DFT results

Crystal & Symmetry & Functional & Remark & ΔH_mix relative to Sr₅N₂S₂ (C2/m) and Sr₅N₂Se₂ (C2/m) [meV/atom] \\
\hline
Sr₅N₂SeS & Cm, no. 8 & DFT (LDA) & doubtful: it includes the strain energy of another functional's geometry & 2.272 \\